rev-vdW-DF2 gives SiH3CH3 on Co/Si-terminated CoSi(100) a longest silicon-hydrogen bond length in the adsorbate of 1.79 Å.

rev-vdW-DF2 predicts that Si2H6 adsorbed on the Mo(110) surface precovered with 10.7 × 10^14 Si atoms/cm² (lateral cell area: 1.12 nm²) has a longest silicon-hydrogen bond length in the adsorbate of 1.50 Å and an intramolecular Si–Si bond length of the adsorbed species of 2.35 Å.